Calculated properties

AgAlSiO₄ (space group R3c) / r²SCAN, of the electrons alone, at long wavelengths / birefringence 0.049 / refractive index 1.505
Ba₅Si₈O₂₁ (space group C2/c) / r²SCAN0, of the electrons alone, at long wavelengths / birefringence 0.021 / refractive index 1.587
SrZn₂O₃ (space group Immm) / r²SCAN, of the electrons alone, at long wavelengths / birefringence 0.041 / refractive index 2.036
BaSrDy₄O₈ (space group Pmc2₁) / PBE0, of the electrons alone, at long wavelengths / birefringence 0.038 / refractive index 1.942
pyrochlore calcium pyroniobate / HSE06, of the electrons alone, at long wavelengths / birefringence 0.000 / refractive index 2.152; vs experiment: Ca2Nb2O7 (phase not stated): refractive index = 2.17 (single crystal, greatest principal value)
LiNbO3-type FeScO3 (space group R3c) / HSE06, on the structure from r²SCAN+U, of the electrons alone, at long wavelengths / birefringence 0.066 / refractive index 2.221
MgCdTe₂ (space group P4̄m2) / HSE06, of the electrons alone, at long wavelengths / birefringence 0.011 / refractive index 2.430
YPtSb (space group F-43m) / r²SCAN, of the electrons alone, at long wavelengths / birefringence 0.000 / refractive index 4.230
chalcopyrite CdSnP2 (space group I-42d) / HSEsol, of the electrons alone, at long wavelengths / birefringence 0.036 / refractive index 3.133; vs experiment: refractive index = 3.1 (chalcopyrite, at 1600 nm)
KZn₄Sb₃O₁₂ (space group R3) / HSE06, of the electrons alone, at long wavelengths / birefringence 0.018 / refractive index 1.863
La₃GaO₆ (space group Cmc2₁) / r²SCAN, of the electrons alone, at long wavelengths / birefringence 0.024 / refractive index 2.006
TiTaSbO₆ (space group P1̄) / r²SCANh, of the electrons alone, at long wavelengths / birefringence 0.130 / refractive index 2.305
BiZn2VO6 (space group Pnma) / r²SCAN, of the electrons alone, at long wavelengths / birefringence 0.179 / refractive index 2.112
Ba₂Ti₆O₁₁N₂ (space group Cm) / r²SCANh, of the electrons alone, at long wavelengths / birefringence 0.319 / refractive index 2.318
Rb₂VO₃ (space group Cmcm) / HSE06, on the structure from r²SCAN+U, of the electrons alone, at long wavelengths / birefringence 0.179 / refractive index 1.794
LiInSiO₄ (space group Pnma) / r²SCAN, of the electrons alone, at long wavelengths / birefringence 0.034 / refractive index 1.769
wolframite-type scandium tantalate (space group P2/c) / HSE06, of the electrons alone, at long wavelengths / birefringence 0.091 / refractive index 2.078
BiTiNbO₆ (space group P1) / HSE06, of the electrons alone, at long wavelengths / birefringence 0.103 / refractive index 2.238
two-layer pseudowollastonite (calcium metasilicate) (space group C2/c) / r²SCANh, of the electrons alone, at long wavelengths / birefringence 0.038 / refractive index 1.625; vs experiment: refractive index = 1.611 (pseudowollastonite, at 589 nm); CaSiO3 (wollastonite, P-1): size of the birefringence = 0.014 (single crystal, at 589 nm)
ZnAl₂GeN₄ (space group I4̄2m) / r²SCANh, of the electrons alone, at long wavelengths / birefringence 0.001 / refractive index 2.158
barium hexatitanate (space group C2/m) / r²SCANh, of the electrons alone, at long wavelengths / birefringence 0.097 / refractive index 2.135
CuMg₂InS₄ (space group Pmn2₁) / HSEsol, of the electrons alone, at long wavelengths / birefringence 0.055 / refractive index 2.223
kyawthuite (bismuth antimonate) / r²SCANh, of the electrons alone, at long wavelengths / birefringence 0.104 / refractive index 2.162
Mg₂MnF₆ (space group P3̄1m) / HSE06, on the structure from r²SCAN+U, of the electrons alone, at long wavelengths / birefringence 0.008 / refractive index 1.430